When the etch step (*Ge)2(*GeH)Si(OH) + HF(g) + H2O(g) → (*Ge)(*GeH)SiF(OH) + *GeH + H2O(g) (HF breaking the Si-Ge back bond, with H2O as the proton's relay) on Si<sub>0.5</sub>Ge<sub>0.5</sub>(100) with Si–OH and Ge–H on every dimer, alternating between the two sides of the row (1.22 nm² slab cell, reaction at the Si with starting bonds of 1.66 Å to O and 2.39, 2.39 and 2.46 Å to Ge, of which the 2.39 Å one is cleaved) is calculated with r²SCAN+rVV10 (remark: its k-points omit Γ, so the gap may be too wide; one random arrangement of the alloy), the pre-reaction highest occupied energy level of the slab with respect to vacuum is -4.73 eV, the lowest unoccupied level of the slab relative to the vacuum level before reaction is -3.24 eV, the vacuum-referenced energy of the slab's highest occupied state after reaction and desorption of any volatile product is -5.09 eV and the lowest unoccupied eigenvalue of the reacted slab, referenced to the vacuum level, with no gas-phase products present is -3.50 eV.

When the reaction H2 → H* + H* (dissociative adsorption) on monolayer MoS2, with one top S in 16 missing (slab area 1.40 nm² per cell) is calculated with r²SCAN+rVV10 (remark: a much lower form of the product may exist; a structure isn't fully relaxed; its k-points omit Γ, so the gap may be too wide), the vacuum-referenced highest occupied level of the reacted slab once any volatile product has desorbed is -4.88 eV and the vacuum-aligned lowest empty level of the slab after reaction and purge of any gaseous product is -4.26 eV.

When the etch step (*O)3Si(OSi(CH3)3) + HF(g) + H2O(g) → (*O)3SiF + H2O(g) + Si(CH3)3(OH)(g) (HF replacing OSi(CH3)3, with H2O as the proton's relay) on amorphous SiO<sub>2</sub> bearing 2.1 trimethylsiloxy groups and 2.1 OH groups per nm² (reaction site: Si, initial bonds to O: 1.59, 1.61, 1.65 and 1.65 Å, bond broken: 1.59 Å, cell area: 1.45 nm²) is calculated with r²SCAN+rVV10 (remark: one patch of a glass that a learned potential made; one site of one small amorphous model; the product has a lower form), the vacuum-referenced energy of the slab's highest occupied state after reaction and desorption of any volatile product is -7.18 eV, the lowest unoccupied eigenvalue of the reacted slab, referenced to the vacuum level, with no gas-phase products present is -1.56 eV and the change in perpendicular dipole moment per cell from the starting surface to the end of the step (positive towards the vacuum, any evolved gas removed) is -0.13 e Å.

When the etch step (*Si)(*SiH)2SiH + H2O2(g) → (*SiH)2SiH(OH) + *Si(OH) (H2O2 breaking the Si-Si back bond) on H-terminated Si(110) (one H per surface Si atom) (supercell cross-section 1.25 nm²) is calculated with r²SCAN+rVV10 (remark: its k-points omit Γ, so the gap may be too wide), the pre-reaction highest occupied energy level of the slab with respect to vacuum is -5.31 eV, the lowest unoccupied level of the slab relative to the vacuum level before reaction is -3.23 eV, the vacuum-referenced energy of the slab's highest occupied state after reaction and desorption of any volatile product is -5.06 eV and the lowest unoccupied eigenvalue of the reacted slab, referenced to the vacuum level, with no gas-phase products present is -2.96 eV.

We ran r²SCAN+rVV10 on the etch step SF6(g) → F (on 1 Ga) + SF5 (on 1 N) (SF6 breaking its S-F bond) on bare (10-10) surface of GaN (supercell cross-section 0.99 nm²) and found that its pre-reaction highest occupied energy level of the slab with respect to vacuum is -5.87 eV and its lowest unoccupied level of the slab relative to the vacuum level before reaction is -3.95 eV.

When the etch step (*Ge)GeH2F + HF(g) + H2O(g) → *GeH + GeH2F2(g) + H2O(g) (HF breaking the last Ge-Ge back bond, with H2O as the proton's relay) on Ge(111), with one H on each top Ge atom (1.25 nm² cell) is calculated with r²SCAN+rVV10 (remark: its k-points omit Γ, so the gap may be too wide), the pre-reaction highest occupied energy level of the slab with respect to vacuum is -4.82 eV, the lowest unoccupied level of the slab relative to the vacuum level before reaction is -3.34 eV, the vacuum-referenced energy of the slab's highest occupied state after reaction and desorption of any volatile product is -4.69 eV and the lowest unoccupied eigenvalue of the reacted slab, referenced to the vacuum level, with no gas-phase products present is -3.20 eV.

When the reaction O-H* + SiMeCl3 → O-SiMeCl2* + HCl (first ligand exchange) on hydroxylated α-Al<sub>2</sub>O<sub>3</sub>(0001) surface bearing 15.3 bridging OH per nm² (slab area 1.37 nm² per cell) is calculated with r²SCAN+rVV10, the vacuum-aligned highest occupied eigenvalue of the initial slab is -5.57 eV, the slab LUMO energy relative to vacuum before the reaction step is -0.60 eV, the vacuum-referenced highest occupied level of the reacted slab once any volatile product has desorbed is -6.03 eV and the vacuum-aligned lowest empty level of the slab after reaction and purge of any gaseous product is -0.84 eV.

We ran r²SCAN+rVV10 on the etch step *Ga + *AsH2 + HCl(g) → *Ga-Cl + AsH3(g) (HCl turning AsH2 into AsH3, with its Cl going to Ga; once the site has reacted with 2 HCl) on bare (110) surface of In<sub>0.5</sub>Ga<sub>0.5</sub>As (supercell cross-section 1.46 nm²) (remark: its k-points omit Γ, so the gap may be too wide; the alloy is an ordered stand-in) and found that its pre-reaction highest occupied energy level of the slab with respect to vacuum is -5.71 eV, its lowest unoccupied level of the slab relative to the vacuum level before reaction is -4.10 eV and its vacuum-referenced energy of the slab's highest occupied state after reaction and desorption of any volatile product is -5.98 eV.

We ran r²SCAN+rVV10 on the reaction O-AlMeCl* + H2O → O-AlCl(OH)* + CH4 (co-reactant's ligand exchange; following O-H* + AlMe2Cl → O-AlMeCl* + CH4; the grafted Al is bonded to two O and one OH of the surface) on hydroxylated m-ZrO<sub>2</sub>(001) (7.5 bridging OH nm⁻²) (slab area 1.07 nm² per cell) and found that its vacuum-aligned highest occupied eigenvalue of the initial slab is -6.78 eV, its slab LUMO energy relative to vacuum before the reaction step is -3.16 eV and its transition-state shift in the cell's outward dipole with respect to the surface before the reaction step is 0.20 e Å.

We ran r²SCAN+rVV10 on the reaction O-AlEt2* + H2O → O-AlEt(OH)* + C2H6 (co-reactant's ligand exchange; following O-H* + AlEt3 → O-AlEt2* + C2H6; the grafted Al is bonded to one O and one OH of the surface) on monoclinic HfO<sub>2</sub>(-111) hydroxylated to 2.3 terminal OH/nm² and 2.3 bridging OH/nm² (slab area 1.31 nm² per cell) and found that its vacuum-referenced highest occupied level of the reacted slab once any volatile product has desorbed is -6.40 eV, its vacuum-aligned lowest empty level of the slab after reaction and purge of any gaseous product is -2.00 eV and its net change over the step in the simulation cell's out-of-plane dipole (positive outwards, initial surface to final surface, any gas-phase product removed) is 0.11 e Å.

When the etch step *Al + *NH2 + HI(g) → *Al-I + NH3(g) (HI turning NH2 into NH3) on (10-10) surface of AlN with one NH<sub>2</sub> bonded to each outermost aluminum atom and one H to each outermost nitrogen atom (supercell cross-section 0.93 nm²) is calculated with r²SCAN+rVV10, the pre-reaction highest occupied energy level of the slab with respect to vacuum is -5.28 eV, the lowest unoccupied level of the slab relative to the vacuum level before reaction is -1.13 eV, the vacuum-referenced energy of the slab's highest occupied state after reaction and desorption of any volatile product is -5.70 eV and the lowest unoccupied eigenvalue of the reacted slab, referenced to the vacuum level, with no gas-phase products present is -1.69 eV.

When the etch step *GeF + HCl(g) → *GeF-Cl + H (on 1 O) (HCl splitting its H-Cl bond) on fluorinated rutile GeO<sub>2</sub>(110) (5.6 nm⁻² terminal F, 5.6 nm⁻² bridging F) (supercell cross-section 1.07 nm²) is calculated with r²SCAN+rVV10 (remark: sensitive to the slab's thickness), the pre-reaction highest occupied energy level of the slab with respect to vacuum is -9.76 eV and the lowest unoccupied level of the slab relative to the vacuum level before reaction is -7.01 eV.

When the etch step (*C)2(*CH)CH + H2O(g) → (*C)(*CH)CH(OH) + *CH (H2O breaking the C-C back bond) on H-terminated diamond(100)-(2×1), one H per dimer atom (supercell cross-section 1.01 nm²) is calculated with r²SCAN+rVV10 (remark: its k-points omit Γ, so the gap may be too wide), the pre-reaction highest occupied energy level of the slab with respect to vacuum is -4.66 eV and the lowest unoccupied level of the slab relative to the vacuum level before reaction is -0.30 eV.

We ran r²SCAN+rVV10 on the reaction N-Ti(NH2)(NMe2)2* + NH3 → N-Ti(NH2)2(NMe2)* + HNMe2 (co-reactant's ligand exchange; following N-H* + Ti(NMe2)4 → N-Ti(NMe2)3* + HNMe2 and then N-Ti(NMe2)3* + NH3 → N-Ti(NH2)(NMe2)2* + HNMe2; the grafted Ti is bonded to one NH of the surface) on (0001) face of β-Si<sub>3</sub>N<sub>4</sub> bearing 6.0 NH<sub>2</sub> and 6.0 NH per 100 Å² (slab area 1.50 nm² per cell) and found that its vacuum-aligned highest occupied eigenvalue of the initial slab is -4.38 eV, its slab LUMO energy relative to vacuum before the reaction step is -1.27 eV and its transition-state shift in the cell's outward dipole with respect to the surface before the reaction step is 0.14 e Å.